- α-AlF3(01-12) at its fivefold site, ligand transfer F* + Hacac → acac* + HF, which hands acac to a top Al atom (originally bonded to 5 F), 1.92 nm² cell: ωB97M-V//r2SCAN+rVV10 (remark: not checked against measurements) ΔE_ads before reaction (negative if bound) -2.38 eV, ΔE (separated reactants → separated products) -1.32 eV
- monoclinic HfO2 [P21/c], Ba on Hf's site next to interstitial Li, charge -1, atom: Li with 5 O at 1.83 to 2.27 Å and 4 Hf at 2.62 to 2.78 Å, part of the defect: PBEsol ΔSCF on r2SCAN geometries (remark: such values missed their lab check, which had only other elements) Li 1s core-level shift with respect to Li_Hf in the -3 charge state 0.29 eV
- vacuum-separated Hf0.5Zr0.5O2 (110) slab containing 12 cation planes and constructed from the tetragonal structure (space group P42/nmc), bare slab with cations ordered in alternating Hf and Zr planes, Miller indices for a 3.6 × 3.6 × 5.2 Å cell: r2SCAN+rVV10 (remark: not checked against measurements; it may have no barrier to the lower form; only metastable) σ_surf along the 5.06 Å cell vector (tension-positive convention) 1.65 N/m, transverse surface stress (90° to the 5.06 Å cell axis, tensile > 0) 6.06 N/m, surface shear stress magnitude along the 5.06 Å cell vector 0.04 N/m
- gas-phase dissociative ionization e⁻ + Y(NH2)(NEtMe)2 → Y(NEtMe)2 + NH2⁺ + 2 e⁻: ωB97M-V//ωB97X-D3(BJ) (remark: not checked against measurements) thermochemical onset at 0 K 15.36 eV
- 4-atom Fe cluster on single-layer hexagonal BN, non-reacted adsorption configuration: rev-vdW-DF2 (remark: the same calculation in r2SCAN+rVV10 missed its lab check; the flat form isn't level) energy of the heaped or upright form relative to the flat-lying form -0.13 eV
- CdSe:I (wurtzite, P6₃mc) with I replacing 2.78% of the Se atoms (4.9×10²⁰ cm⁻³), periodically repeated neutral impurity, at the pure host's r2SCAN+rVV10 lattice constants, SOC not included: HSE06 on r2SCAN geometries (remark: this method missed its lab check) calculated bandgap shift of the undoped host with the same number of added electrons and a uniform compensating background -0.058 eV, shift of the absorption edge to higher energy in the dopant-free host with the same number of extra electrons in jellium 1.222 eV, optical effective mass of the undoped host with the same number of electrons added in a jellium background 0.312 m0, unscreened Drude plasma energy with the dopants replaced by jellium at the same free-electron density 1.47 eV
- pristine InP(110), reaction Ga(C2H5)3(g) → Ga(C2H5)2* + C2H5* (dissociative adsorption; Ga(C2H5)2 goes to the P atom and C2H5 to the In atom) at two bonded surface atoms (bare In and bare P), computational cell spanning 1.47 nm^2: transition-state theory on HSE06-D3(BJ)//r2SCAN+rVV10 (remark: r2SCAN+rVV10 missed its lab check on barriers; a higher saddle may lie on the way) log_10 k(400 °C) for barrier crossing by the adsorbed reactant (k in s⁻¹) 8.9, log_10 k(550 °C) for barrier crossing by the adsorbed reactant (k in s⁻¹) 9.5, log_10 k(700 °C) for barrier crossing by the adsorbed reactant (k in s⁻¹) 9.9
- Al2O3/Al0.25Ga0.75N(0001) interface, added F atom (bonded to 1 Al at 1.91 Å; 1.4 Å into the Al0.25Ga0.75N from the interface at the Ga face (0001) of Al0.25Ga0.75N) at an N vacancy with added F (charge +2; 1.4 Å into the Al0.25Ga0.75N from the interface at the Ga face (0001) of Al0.25Ga0.75N) in a stack: HSE06 ΔSCF (remark: atoms' shifts narrowly missed their lab check; one small model of the interface; the glass has partly ordered) F 1s core-level energy below the Al0.25Ga0.75N valence band maximum, with one-point calibration to experiment 685.46 eV
- W [Pm-3n], gold impurity atoms dissolved: optB86b-vdW on r2SCAN geometries (remark: the same calculation in r2SCAN missed its lab check on differences between solutes) equilibrium vacancy-mechanism diffusion activation energy Q, measured from its lowest-energy site 6.40 eV
- monoclinic ZrO2, Cl on the O site complexed with F on the O site (Cl_O–F_O), charge +1, spin 1/2, on the O site with 3 Zr at a mean 2.09 Å and the O site with 3 Zr at a mean 2.09 Å, about C1 symmetry, nucleus: Zr with 5 O at 2.11 to 2.21 Å, 1 F at 2.30 Å and 1 Cl at 2.45 Å, with the most spin: PBEsol on HSE06 geometries (remark: hardly checked against measurements for such a metal; much of the isotropic part may be the PAW potential's error; the isotropic part is numerically unsure by about 3 MHz; the orbital term is left out, and may be large; the isotropic part lacks core polarization) isotropic ⁹¹Zr HFCC 51.8 MHz
- TaN(100) (cubic, clean, distorted), Ga atom (bonded to 3 C, and to N of the surface) of intact adsorbed GaEt3, θ = 0.65 nm⁻²: r2SCAN ΔSCF on r2SCAN+rVV10 geometries (remark: its lab check passed, but had no case like this; the thin slab distorts; the surface is metastable, as it has a lower form; the slab is probably too thin, so it may be 0.4 eV off; its calibration, in a metal, may not carry over) Ga 2p3/2 binding energy (referenced to the Fermi level, calibrated to one measured line) 1117.11 eV
- amorphous Ga-Zn oxide (Ga:Zn = 1:5), H atom (neighbours Ga at 1.64 Å (which has 3 O), Zn at 1.73 Å (3 O); nearest O at 2.53 and 2.78 Å) at an O vacancy holding two H (charge +2; as one H on metal and a hydroxyl; the missing O was bonded to 1 Ga and 3 Zn; nearest metals Ga at 1.7 Å, Zn at 2.1 Å, Zn at 2.1 Å, Zn at 2.3 Å and Zn at 3.4 Å): r2SCAN (remark: such values missed their lab check, which had only other elements; a learned potential made the glass) NQCC C_Q for ²H 0.065 MHz, electric field gradient asymmetry parameter 0.47